Simulation summary

LiCaUS4 in Imma by r2SCAN+rVV10 -> quadrupole coupling size (Ca) 1.26 MHz, highest NQR line (Ca) 0.268 MHz
Cu₂CoF₈ in P1̄ by r2SCAN+U+rVV10 -> quadrupole coupling size (Co) 193 MHz, highest NQR line (Co) 40.2 MHz
BeZnGe2As4 in I-42m by r2SCAN meta-GGA -> quadrupole coupling size (Zn) 2.30 MHz, highest NQR line (Zn) 0.689 MHz, field gradient Vzz (Ge) -0.44 ×10²¹ V/m², field gradient's asymmetry (Ge) 0.00, quadrupole coupling size (Ge) 2.07 MHz, highest NQR line (Ge) 0.346 MHz
CaPdIn₃ in Pnma by r2SCAN meta-GGA -> quadrupole coupling size (Pd) 13.8 MHz, highest NQR line (Pd) 4.09 MHz